When Fe<sub>10</sub>O<sub>9</sub>F<sub>11</sub> in Pm, no. 6 is calculated with r2SCAN+U, the magnetisation μ<sub>0M</sub> is 0.035 T.
We ran r2SCAN+U+rVV10 on Mn<sub>5</sub>VCl<sub>12</sub> in C2/m, no. 12 and found that its magnetisation μ<sub>0M</sub> is 0.23 T.
We ran r2SCAN+rVV10 on Ca<sub>2</sub>PaPuAs<sub>4</sub> in P2/m, no. 10 and found that its magnetisation μ<sub>0M</sub> is 0.28 T and its spin polarization at E<sub>F</sub> is 99 %.
We ran r2SCAN+U on Mn<sub>3</sub>O<sub>2</sub>F<sub>4</sub> in C2, no. 5 and found that its magnetisation μ<sub>0M</sub> is 1.43 T and its spin polarization at E<sub>F</sub> is 100 %.
When LaCeO<sub>2</sub>I<sub>2</sub> in P4mm, no. 99 is calculated with r2SCAN+rVV10, the magnetisation μ<sub>0M</sub> is 0.075 T.
When FeRhPt<sub>2</sub> in P4/mmm, no. 123 is calculated with DFT (r2SCAN), the magnetisation μ<sub>0M</sub> is 0.95 T and the spin polarization at E<sub>F</sub> is 24 %.
When LiEuCu2F8 in I422 is calculated with DFT (r2SCAN), the magnetisation μ<sub>0M</sub> is 0.65 T.
When ordered K<sub>0.5</sub>Li<sub>0.5</sub>PuO<sub>2</sub> in Cmcm, no. 63 is calculated with r2SCAN+U, the magnetisation μ<sub>0M</sub> is 0.93 T.
When MnNi4Pt in Cmmm is calculated with DFT (r2SCAN), the magnetisation μ<sub>0M</sub> is 1.14 T and the spin polarization at E<sub>F</sub> is -48 %.
We ran r2SCAN+rVV10 on C<sub>30</sub>H<sub>18</sub>CuN<sub>2</sub>O<sub>8</sub>Re<sub>2</sub>S<sub>10</sub> in P-1, no. 2 and found that its magnetisation μ<sub>0M</sub> is 0.013 T.
We ran DFT (r2SCAN) on Mn3Pd12Sn in P4/mmm and found that its magnetisation μ<sub>0M</sub> is 0.71 T and its spin polarization at E<sub>F</sub> is -31 %.
We ran r2SCAN+rVV10 on PbEu<sub>2</sub>S<sub>3</sub> in P-3m1, no. 164 and found that its magnetisation μ<sub>0M</sub> is 1.06 T and its spin polarization at E<sub>F</sub> is 100 %.
When Ag1 Br6 Mn1 in C2/m, no. 12 is calculated with r2SCAN+U+rVV10, the magnetisation μ<sub>0M</sub> is 0.20 T and the spin polarization at E<sub>F</sub> is 51 %.
We ran r2SCAN+U on Rb<sub>3</sub>SrPu<sub>2</sub>O<sub>9</sub> in Cm, no. 8 and found that its magnetisation μ<sub>0M</sub> is 0.046 T.
When CrRu<sub>3</sub>Al<sub>2</sub> in Cmmm, no. 65 is calculated with DFT (r2SCAN), the magnetisation μ<sub>0M</sub> is 0.16 T and the spin polarization at E<sub>F</sub> is 50 %.
We ran r2SCAN+rVV10 on Ba<sub>6</sub>Sb<sub>2</sub>AsTe in P2<sub>1</sub>/c, no. 14 and found that its magnetisation μ<sub>0M</sub> is 0.026 T and its spin polarization at E<sub>F</sub> is 89 %.